Q: What does DFT (PBE) give for CGe₂O₆ in C222, #21 (remark: doubtful)?
A: The hole mass (harmonic mean over directions) is 3.325 m_e.

Task: estimate the PBE+D3(BJ) result for potassium fluoride (KF) in Fm3̄m, #225 (uniaxially strained by +1% along [111]).
Answer: energy relative to the unstrained cell 0.211 meV/atom and uniaxial stress, positive in tension 0.358 GPa

Q: What does MACE-MPA-0 (machine-learned potential) give for In₂PSb in P3m1, #156 (ε_biax = +1% in the (112̄0) plane)?
A: The energy relative to the unstrained cell is 1.595 meV/atom and the mean in-plane stress, positive in tension is 0.818 GPa.

Q: What does DFT (r2SCAN) give for a sheet of Pb₂SSe (remark: doubtful)?
A: The electron effective mass is 0.14 m_e.

Task: estimate the SevenNet-l3i5 (machine-learned potential) result for AgAu₂CuSn₄ in P2/m, #10.
Answer: lowest optical phonon at the zone centre (negative if imaginary) 30.54 cm⁻¹

Task: estimate the DFT (PBEsol) result for Au₃Cu₃Sn₂ in Amm2, #38.
Answer: lattice constant a 4.401 Å, lattice constant b 6.091 Å, lattice constant c 9.862 Å, density 12.80 g/cm³, mean distance to the nearest neighbour 2.661 Å and shortest distance from Sn to its first shell of neighbours 2.719 Å

Q: What does hybrid DFT (HSE06) give for O₆SW in P4mm, #99?
A: The theoretical band gap is 2.6 eV.

Task: estimate the PBE+D4 result for Cd₂SSe in P3m1, #156.
Answer: lowest optical phonon at the zone centre (negative if imaginary) 30.50 cm⁻¹

Task: estimate the PET-OMat-S+D3(BJ) (machine-learned potential) result for YSc2InN4 in Pmm2.
Answer: formation energy -1.5 eV/atom

Q: What does DFT (PBE) give for SiSn in Cm?
A: The volume is 22 Å³/atom.

Q: What does DFT (r2SCAN) give for Ta2Nb3P5 in R-3m?
A: The volume is 16 Å³/atom.

Q: What does vdW-DF-cx give for Al₄As₅Ga in Cm, #8?
A: The theoretical band gap is 1.4 eV.

Q: What does DFT (PBEsol) give for a sheet of VOBr (+2% biaxial strain in its plane)?
A: The density of states within about 0.2 eV of the Fermi level is 0.788 states/eV per atom, the spin polarisation near the Fermi level is 98.49 %, the largest spin moment on one atom is 1.502 μB, the energy relative to the unstrained cell is 8.465 meV/atom and the mean in-plane stress, positive in tension is 3.119 N/m.

Task: estimate the PET-OMAD-S (machine-learned potential) result for O₅SnW in Pmn2₁, #31 (uniaxially strained by +2.4% along [001]).
Answer: volume 14 Å³/atom

Task: estimate the RPBE result for Cd₂LiRu in Fm3̄m, #225.
Answer: mean Fermi velocity 4.365 10⁵ m/s

Task: estimate the CHGNet 0.3.0 (machine-learned potential) result for a sheet of indium monosulfide (InS) (biaxially strained in plane by +1%).
Answer: energy relative to the unstrained cell 0.503 meV/atom and mean in-plane stress, positive in tension 0.144 N/m